hexagonal Gd2O3 / PBEsol / lowest zone-center optical phonon frequency (negative if imaginary): 103.0 cm^-1
tetragonal As5BGa4 (I-4m2), -2% uniaxial deformation along [100] / PBEsol / lowest zone-center optical phonon frequency (negative if imaginary): 57.85 cm^-1
orthorhombic Al2CaS4 (Cccm) / PET-OMat-S (machine-learned potential) / lowest zone-center optical phonon frequency (negative if imaginary): 62.39 cm^-1 / average lattice thermal conductivity at 300 K: 2.655 W/m-K / isotopically pure lattice thermal conductivity κ_pure at 300 K, averaged over x, y and z: 2.674 W/m-K
orthorhombic Ag4BaGe2Si2Sr (Amm2) / PBEsol / lowest zone-center optical phonon frequency (negative if imaginary): 54.45 cm^-1
1T-HfSe2 / HSE06+D3 / lowest zone-center optical phonon frequency (negative if imaginary): 105.2 cm^-1
tetragonal FrI2K2ORb (I4mm) / PBEsol / lowest zone-center optical phonon frequency (negative if imaginary): 30.93 cm^-1 / average high-frequency dielectric constant: 3.198 / long-wavelength refractive index n∞ averaged over polarisation directions: 1.788
rhombohedral AgI6LaNa2 (R3) / SevenNet-l3i5+D3(BJ) (machine-learned potential) / lowest zone-center optical phonon frequency (negative if imaginary): 27.16 cm^-1
Sc2S2Te (Immm), +1.5% biaxial strain in the (100) plane / PBEsol / lowest zone-center optical phonon frequency (negative if imaginary): 48.93 cm^-1
Lu2C3N6 (C2/m) / PET-MAD-S 1.6 (machine-learned potential) / lowest zone-center optical phonon frequency (negative if imaginary): 76.76 cm^-1 / average lattice thermal conductivity at 300 K: 6.455 W/m-K / isotopically pure lattice thermal conductivity κ_pure at 300 K, averaged over x, y and z: 6.457 W/m-K
orthorhombic RuTiW2 (Immm) / PBEsol / lowest zone-center optical phonon frequency (negative if imaginary): 148.9 cm^-1 / λe-ph: 0.376 / electron MFP at 300 K: 9.356 nm
spinel O4SiZn2 / PBEsol+U+SOC / lowest zone-center optical phonon frequency (negative if imaginary): 96.35 cm^-1
CdAlSiN3 (P21) / PBEsol / lowest zone-center optical phonon frequency (negative if imaginary): 110.7 cm^-1 / average high-frequency dielectric constant: 5.410 / long-wavelength refractive index n∞ averaged over polarisation directions: 2.326